DFT results

r²SCAN with semicore states gives an O atom (bonded to 1 In, 1 Ga and 1 Zn at 1.92 to 2.17 Å) in amorphous In-Ga-Zn oxide (In:Ga:Zn = 3:2:1) (defect-free, quenched sample 8) (remark: such values missed their lab check; a learned potential made the glass) a C_Q(¹⁷O) of 3.97 MHz.
RPBE//rev-vdW-DF2 predicts that SiF2* on tetragonal MoSi2(110) (Mo/Si termination) (remark: the same calculation in rev-vdW-DF2 missed its lab check on binding energies) has a ΔG_ads (harmonic approximation, 200 °C, 10 Pa) of -0.44 eV, a ΔG_ads (harmonic approximation, 300 °C, 10 Pa) of -0.19 eV and a ΔG_ads (harmonic approximation, 400 °C, 10 Pa) of 0.05 eV.